substitutional Mg on the Ga site plus added H near the a-SiO2/a-InGaZnO4 heterointerface (interface model 2), 3.9 Å into the amorphous InGaZnO4 from interface 1
functional: r2SCAN
remark: one site in one model; shallow levels aren't counted
stable defect charge at EF − EV = 0, with EV that of a-InGaZnO4: 2 e
defect charge state with the Fermi level at the conduction band edge of amorphous InGaZnO4: 0.00 e